First-principles data

Formula	Symmetry	Functional	Result
HgZnO₂	R3̄m, rhombohedral	r2SCAN	conduction-band effective mass parallel to the ab plane 0.52 mₑ; electron m* (∥ c) 0.23 mₑ
FeAuBr4	P-42c	r²SCAN+U+rVV10	conduction-band effective mass parallel to the ab plane 7.4 mₑ; electron m* (∥ c) 11 mₑ
V2WTe6	C2/m	r²SCAN+rVV10	largest magnetic moment from the spin density integrated over an atomic sphere 1.44 μB
CsAm₂Cl₈	C2/m, monoclinic	r²SCAN+rVV10	DOS(EF) (with SOC) 0.83 per eV per atom
KTlSiSe3	C2/m	r²SCAN+rVV10	electron effective mass mn* (density of states) 1.6 mₑ; effective density of states in the conduction band at 300 K 5e+19 per cm³; E_CB2 − E_CB1 0.92 eV; hole effective mass mh* 1.1 mₑ; mdh* 2.9 mₑ; effective density of states in the valence band at 300 K 1.2e+20 per cm³
Rb2LiBO3	C2	r²SCAN shifted to the HSE06 gap	principal refractive index at 589 nm (42° from a) 1.61; refractive index nb at 589 nm 1.63; refractive index at 589 nm at 30° to the c axis 1.64
Ti₃ICl₇	Cm, monoclinic	r²SCAN+U+rVV10	average QTAIM charge of Ti 1.77 e; average QTAIM charge of I -0.51 e; average QTAIM charge of Cl -0.68 e
YRh₄In₆	I4̄2m, tetragonal	r2SCAN	colour parameter L* 77; colour parameter a* 2; b* 8; chroma C* 8
Sc₃PdCu₂In₃	P6̄2m, hexagonal	r2SCAN	R(450 nm) 41 %; R(550 nm) 59 %; R(633 nm) 53 %; R(650 nm) 54 %
P2S7	P-1	r²SCAN+rVV10 shifted to the HSE06 gap	direct absorption onset at α = 1 μm⁻¹ 2.84 eV; calculated offset of the absorption onset above the band gap 0.11 eV; direct absorption onset at α = 10 μm⁻¹ 3.27 eV; direct contribution to the absorption coefficient at 589 nm 0.00 per μm; ideal PCE at 0.5 μm absorber thickness (direct transitions only) 5.9 %
Sr2AgGa5	Cmcm	r2SCAN	hyperbolic window width 0.00 eV; interband ε2 averaged over 800–2500 nm 43
Mn₂Co₄GaSi	R3̄m, rhombohedral	r2SCAN	net magnetization 1.19 T; spin polarization at the Fermi level 70 %
Ni5GaAs2	Immm	r2SCAN	unscreened plasma energy of the conduction electrons 4.17 eV; unscreened plasma energy (minimum over polarisation directions) 3.34 eV; lowest plasmon energy 18.27 eV; plasmonic quality factor −ε1/ε2 at 633 nm 0.47; solar absorptance of an opaque sample 38 %; visible transmittance T_vis at a film thickness of 10 nm 32 %
TiFeRuAl	F4̄3m, cubic	r2SCAN	enthalpy of formation -0.55 eV/atom
AgCuFeF₆	C2/c, monoclinic	r²SCAN+U	largest magnetic moment from the spin density integrated over an atomic sphere 4.05 μB
Nb2Ru5Ir	Pbam	r2SCAN	unscreened plasma energy of the conduction electrons 6.49 eV; unscreened plasma energy (minimum over polarisation directions) 6.29 eV; lowest plasmon energy 10.11 eV; solar absorptance of an opaque sample 30 %; visible transmittance T_vis at a film thickness of 10 nm 11 %; hyperbolic window width 0.00 eV